Simulation summary

hexagonal Sn6Co6Sc in P6/mmm, No. 191 was studied in r2SCAN, where its DOS at EF equals 0.58 per eV per atom.